With PET-MAD-S 1.6 (machine-learned potential), we obtain for orthorhombic CuSScSe2Sr in Cmcm (remark: without LO-TO splitting) a maximum zone-center phonon frequency (no LO-TO splitting) of 281 1/cm.
Calculations on PtAu3In2 in C2/m with PET-OMAD-S (machine-learned potential) (remark: doubtful: it relaxed to a cell whose proportions differ from the given one's by over 8%; without LO-TO splitting) yield a maximum zone-center phonon frequency (no LO-TO splitting) of 183 1/cm.
With EAM (force field), we obtain for orthorhombic AuCu5Pt6 in Immm (remark: without LO-TO splitting) a maximum zone-center phonon frequency (no LO-TO splitting) of 224 1/cm.
Calculations on orthorhombic Ga3NPSb in Imm2 with PET-MAD-S 1.6 (machine-learned potential) (remark: without LO-TO splitting) yield a maximum zone-center phonon frequency (no LO-TO splitting) of 464 1/cm.